| Formula | Symmetry | Case | Theory | Remark | Result |
|---|---|---|---|---|---|
| rhombohedral ZrGe₃Si₂N₈ | R3̄m, rhombohedral | neutral nitrogen vacancy (next to 1 Si), 28-atom supercell, elemental reference states | PET-OMat-S (machine-learned potential) | - | formation energy 1.66 eV |
| (110) thortveitite-type Mg₂As₂O₇ surface | - | 10.2 Å thick film | r2SCAN meta-GGA | doubtful: the cells may differ in a second way, such as a distortion that only some of them made, so their differences needn't come from the stated change | ionization potential 8.06 eV |
| (001) orthorhombic MnCoSi surface | Pnma, orthorhombic | 13.6 Å thick film | GGA-PBE | doubtful: it includes the strain energy of another functional's geometry | surface energy 2.51 J/m2 |
| orthorhombic TaWN₂ | Pmm2, orthorhombic | - | r2SCAN+SOC | - | density of states within about 0.4 eV of the Fermi level 0.367 states/eV per atom |
| chalcopyrite BeSiAs₂ | - | neutral silicon vacancy, periodic cell with 32 atoms | PBE0@PBE | doubtful: the cell, or its vacuum, may be too small for this result | calculated widest gap near the Fermi level 2.046 eV; calculated gap between filled and empty levels 2.046 eV |
| rhombohedral BiSbSe₃ | R3m, rhombohedral | atomically thin sheet, 2-layer | PBE+D3(BJ) | - | mean distance to the nearest neighbour 2.860 Å; height between the outermost atoms 16.43 Å; mean spacing of the layers 9.476 Å |
| CuAlTe2 | I-42d | - | PET-OMAD-S (machine-learned potential) | - | volume 27.0 Å³/atom |
| (110) orthorhombic ZrTiSi₄ surface | F222, orthorhombic | 4.2 Å thick film | GGA-PBEsol | - | work function 3.66 eV |
| BiSbOS₂ | - | atomically thin sheet | GGA-PBEsol | - | calculated band gap 1.67 eV |
| (110) cubic Tl₂WCl₆ surface | Fm3̄m, cubic | 10.7 Å thick film | GGA-PBE | - | surface energy 0.06 J/m2 |
| RhPtO4 | Cmmm | neutral Rh vacancy, 24-atom cell, from the pure elements | DFT-LDA | doubtful: it includes the strain energy of another functional's geometry | formation energy 5.05 eV |
| Au2Cu | P-3m1 | - | EAM (force field) | - | volume 14.9 Å³/atom |
| (112̄0) rhombohedral InGaNAs surface | R3m, rhombohedral | 3.7 Å thick film | PBE+D3 | - | ionization potential 5.10 eV |
| trigonal PtPI | P3m1, trigonal | - | PBE+D3(BJ) | - | formation energy -0.21 eV/atom |
| tetragonal Pb₂ZrTiO₆ | P4mm, tetragonal | neutral titanium self-interstitial, periodic cell with 30 atoms | GGA-PBE | - | calculated widest gap near the Fermi level 1.463 eV; calculated gap between filled and empty levels 0.017 eV |
| orthorhombic Ta₅Ge₃ | Fmmm, orthorhombic | neutral tantalum vacancy (11-fold site), periodic cell with 32 atoms | GGA-PBEsol | - | density of states within about 0.4 eV of the Fermi level 0.361 states/eV per atom |
| (010) monoclinic PtNiGe₂ surface | P2₁/m, monoclinic | 5.5 Å thick film | GGA-PBE | - | mean distance to the nearest neighbour 2.385 Å; distance between the film's outermost nuclei 3.617 Å; shortest distance between two atoms 2.328 Å |
| AlP | - | slab cut parallel to the (110) plane, slab thickness of about 10 Å | GGA-PBEsol | - | ionization potential 5.73 eV |
| Ga4As3P | P-43m | neutral P vacancy, 32-atom cell | PBE+D3 | doubtful | net spin moment of the cell 0.327 μB; largest spin moment on one atom 0.019 μB |
| AlGa2PAs2 | P1 | - | GGA-PBEsol | - | formation energy -0.38 eV/atom |
| (112̄0) trigonal TiNbAlC surface | P3̄m1, trigonal | 4.6 Å thick film | GGA-PBEsol | - | surface energy 2.75 J/m2 |
| BaSnS₂ | - | slab cut parallel to the (010) plane, ca. 12 Å thick, outermost barium exchanged for lead | GGA-PBE | - | ionization potential 4.87 eV |
| CsAgF3 | I4/mcm | Rb substituting for Cs, 1 in 6 | GGA-PBEsol | - | substitution energy 0.09 eV |
| monoclinic HfZrSe₂Te₂ | Cm, monoclinic | - | PBE+D3(BJ) | - | density of states within about 0.2 eV of the Fermi level 0.211 states/eV per atom |